Calculated properties

Crystal; Symmetry; Theory; Result
Ba₂Bi₂O₅; #14; r2SCAN; "m_h* (∥ b) 1.4 mₑ; hole effective mass m_h* at 14° from [100] 1.7 mₑ; hole mass 14° off the ab-plane normal 2.2 mₑ"
Nb₂NiB₃; #69; r2SCAN; "L* 76; redness (a*) 0.00; b* value 1; CIE 1976 a,b chroma 1"
Fe₂ScF₉; #164; r2SCAN+U; m_e* (∥ ab) 22 mₑ
Ca₅Sn₂; #66; r2SCAN; "spectral reflectance R(λ) at 450 nm 49 %; spectral reflectance R(λ) at 550 nm 53 %; spectral reflectance R(λ) at 633 nm 53 %; spectral reflectance R(λ) at 650 nm 53 %"
Mg₄Ir; #87; r2SCAN; "average Bader charge of Mg 1.41 e; average Bader charge of Ir -5.63 e"
Tl₃BeCl₅; #140; r2SCAN+rVV10; VB1–VB2 splitting 0.00 eV
La₃Pd₄Ag₂; #12; r2SCAN; "elastic modulus c44 14.0 GPa; elastic modulus c55 25.4 GPa; elastic modulus c66 23.3 GPa; elastic modulus c15 -4.0 GPa; elastic modulus c25 -9.7 GPa; elastic modulus c35 1.7 GPa"
copper tungsten selenide; #111; r2SCAN+rVV10; "average Bader charge of Cu 0.38 e; average Bader charge of W 1.35 e; average Bader charge of Se -0.53 e"
LaAuAl; #187; r2SCAN; "average Bader volume per La atom 22.5 Å^3; average Bader volume per Au atom 33.2 Å^3; average Bader volume per Al atom 16.6 Å^3"
hafnium titanate; #109; r2SCAN; "electric field gradient V_zz at Hf 21.5 ×10²¹ V/m²; EFG asymmetry (Hf) 0.34; Hf NQCC (absolute value) 1752 MHz; highest Hf NQR frequency 371 MHz; electric field gradient V_zz at Ti 3.43 ×10²¹ V/m²; EFG asymmetry (Ti) 0.68"
Ge13Sb13Te32; P1; r2SCAN+rVV10; atomic volume 31 Å3/atom
Tl₂CrNp₂S₆; #12; r2SCAN+rVV10; "average Bader charge of Tl 0.63 e; average Bader charge of Cr 1.40 e; average Bader charge of Np 1.95 e; average Bader charge of S -1.09 e"